Computed values

| Crystal | System | Method | Remark | Free energy of activation ΔG_act (80 °C, max. rise from reactants or any prior minimum) [kJ/mol] | log10 of the per-bond transition state theory rate in s⁻¹ at 80 °C with 1 M preformed etchant complex |
|---|---|---|---|---|---|
| aqueous GaCl2(H2O)-NH2 + HCl reaction (Ga–N cleavage, GaN cluster model) | 3 further explicit waters, etchant at 1 mol/L, its parts already together, a path on which the metal first binds the new group | ωB97M-V/SMD//B3LYP-D4 | this method missed its lab check; the change with temperature is unreliable; the metal has fewer neighbors than in many solids, so may react far more easily than its film; the metal may hold too few waters; ωB97M-V's barriers on metals are below measured ones | 41.4 | 6.7 |